| compound | case | functional | remark | result |
|---|---|---|---|---|
| methylated a-SiO2 representing SiOCH, with surface densities of 2.8 nm⁻² for Si-CH3 and 1.4 nm⁻² for OH | HCl adsorbed on a full inhibitor layer of acetic acid (bound by AcOH + OH* → C2H3O2* + H2O; 0.7 per nm²), 1.45 nm² of surface per supercell | transition-state theory on optB88-vdW//r2SCAN+rVV10 | r2SCAN+rVV10 missed its lab check on layers' densities and losses; one patch of a glass that a learned potential made; the slab may have a lower form | Arrhenius activation energy Ea,des for desorption of the intact molecule, T = 250 °C 0.34 eV; log10 of the rate coefficient for molecular desorption in s⁻¹ at 150 °C 10.6; log10 of the rate coefficient for molecular desorption in s⁻¹ at 250 °C 11.4; log10 of the rate coefficient for molecular desorption in s⁻¹ at 350 °C 11.9; log10 of the rate coefficient for molecular desorption in s⁻¹ at 450 °C 12.3 |
| bare Ru(10-10) surface | reaction MoO2Cl2 → MoO2Cl* + Cl* at a full inhibitor layer of aniline (bound by aniline → C6H6N* + ½ H2; 3.3 per nm²), less one molecule per cell,, 10 Pa gas pressure, 0.92 nm² cell | transition-state theory on r2SCAN+rVV10 | not checked against measurements; from a constrained structure, not a true saddle; r2SCAN+rVV10's magnetism here may be an artefact; with estimated vibrations | Arrhenius activation energy for reaction from the adsorbed state (400 °C) 0.60 eV; log10 of the first-order pre-exponential factor for reaction of the adsorbed species in s⁻¹ at 400 °C 13.2; decadic logarithm of the rate coefficient in s⁻¹ for reaction out of the adsorbed state at 400 °C 8.7; decadic logarithm of the reverse reaction rate constant, k in s⁻¹, at 400 °C 12.5; log10 of the site-normalized forward reaction rate in s⁻¹ at 400 °C, treating the reaction as irreversible 4.2 |
| bare Mo(110) surface | (cyclopentadienyl)indium adsorbed on a full inhibitor layer of aniline (bound by aniline → C6H6N* + ½ H2; 2.6 per nm²), less one molecule per cell,, 1.54 nm² of surface per supercell | optB88-vdW//r2SCAN+rVV10 | not checked against measurements | molecular ΔE_ads (negative for binding) -1.65 eV |
| hydroxylated monoclinic HfO2(-111), with 2.3 terminal OH and 2.3 bridging OH per nm² | MoF6 adsorbed, 1.31 nm² cell | rev-vdW-DF2//r2SCAN+rVV10 | not checked against measurements; includes a rearrangement of the surface; the adsorbed molecule has a nearly broken bond; the reference surface relaxed to a lower form | molecular ΔE_ads (negative for binding) -2.01 eV |
| hydroxylated monoclinic ZrO2(-111), with 4.5 bridging OH per nm² | reaction Ru(acac)2(CO)2 → Ru(acac)(CO)2* + acac* (Ru(acac)2(CO)2 = bis(acetylacetonato)dicarbonylruthenium), 1.33 nm² cell, gas at 10 Pa | transition-state theory on rev-vdW-DF2//r2SCAN+rVV10 | this method missed its lab check on sticking probabilities; a higher saddle may lie on the way; crowded by its periodic images; includes a rearrangement of the surface; the adsorbed molecule has a nearly broken bond; the product can fall back, so it assumes a further step that takes 1 s | log10(net TOF / s⁻¹) at 150 °C, without competing reactions -2.0; log10(net TOF / s⁻¹) at 250 °C, without competing reactions -2.1; log10(net TOF / s⁻¹) at 350 °C, without competing reactions -4.5; log10(net TOF / s⁻¹) at 450 °C, without competing reactions -6.3 |
| Si(100)-(2×1), with one Cl on each dimer atom | (1-ethyl-1,4-cyclohexadiene)(ethylbenzene)ruthenium adsorbed, 1.18 nm² cell, gas at 10 Pa | transition-state theory on HSE06-D3(BJ)//r2SCAN+rVV10 | not checked against measurements; an electron probably moves on adsorption; crowded by its periodic images; its electronic state is in doubt | log10 of the equilibrium fractional coverage by the intact molecule at 250 °C, ignoring reactions -7.9 |
| clean TiN (100) facet | reaction Ru(EtCp)2 → C14H17Ru* + H* (by C-H scission, on the surface's metal atoms; Ru(EtCp)2 = bis(ethylcyclopentadienyl)ruthenium) at a full inhibitor layer of benzaldehyde (bound by benzaldehyde → benzaldehyde*; 2.2 per nm²), less one molecule per cell,, 10 Pa gas pressure, 1.78 nm² cell | transition-state theory on r2SCAN+rVV10 | not checked against measurements; a higher saddle may lie on the way; assumes that the H is carried off; its electronic state is in doubt; no saddle was found; other bonds change too; the products lie above the transition state; with estimated vibrations | log10(net TOF / s⁻¹) at 150 °C, without competing reactions 3.6; log10(net TOF / s⁻¹) at 250 °C, without competing reactions 4.1; log10(net TOF / s⁻¹) at 350 °C, without competing reactions 3.9 |
| W(110) with a (2×1) array of threefold-coordinated O adatoms at a coverage of 0.5 ML | HfCl4 adsorbed on a full inhibitor layer of (dimethylamino)trimethylsilane (bound by SiMe3(NMe2) → SiC3H9* + C2H6N*; 1.2 per nm²), less one molecule per cell,, 1.70 nm² of surface per supercell | r2SCAN+rVV10 | - | shortest adsorbate–surface Cl–W distance (Cl of the adsorbate, W of the surface) 2.56 Å; shortest adsorbate–surface Hf–O distance (Hf of the adsorbate, O of the surface) 2.10 Å; height of the precursor's Hf relative to the undisturbed layer's topmost non-H atom -1.1 Å; adsorbate net charge from Bader analysis -0.12 e |
| bare Cu(111) surface | HfCl4 adsorbed on a full inhibitor layer of diethyl disulfide (bound by Et2S2 → 2 C2H5S*; 2.7 per nm²), less one molecule per cell,, 10 Pa gas pressure, 1.48 nm² cell | transition-state theory on optB88-vdW//r2SCAN+rVV10 | not checked against measurements; the inhibitors move aside, over an unknown barrier; the reference layer relaxed to a lower form; with estimated vibrations | log10 of the equilibrium fractional coverage by the intact molecule at 250 °C, ignoring reactions 0.0 |
| amorphous Al2O3 with 7.2 OH/nm² | reaction Mo(CO)6 → Mo(CO)5* + CO at a full inhibitor layer of trimethoxy(phenyl)silane (bound by SiPh(OMe)3 + H* → SiC8H11O2* + CH4O; 1.8 per nm²), 1.11 nm² of surface per supercell | r2SCAN+rVV10 | one patch of a glass that a learned potential made; the slab has a lower form | q_Bader of the reacting O atom at the transition state -1.44 e; q_Bader of the reacting Mo atom at the transition state 1.47 e; q_Bader of the reacting C atom at the transition state 1.15 e |
| amorphous MoO3, OH coverage 4.1 nm⁻² (native MoOx model) | reaction Ru(tmm)(CO)3 → Ru(tmm)(CO)2* + CO (Ru(tmm)(CO)3 = tricarbonyl(trimethylenemethane)ruthenium) at a full inhibitor layer of butylphosphonic acid (bound by BuPO3H2 + OH* → PC4H10O3* + H2O; 3.4 per nm²), 1.46 nm² of surface per supercell | r2SCAN+rVV10 | not checked against measurements; from a constrained structure, not a true saddle; one patch of a glass that a learned potential made | ETS − E(separated reactants) 1.76 eV; ETS − EIS, with the adsorbed state as initial state (IS) 2.30 eV; ΔETS = ETS(with inhibitor) − ETS(without inhibitor), best site on each surface 0.97 eV |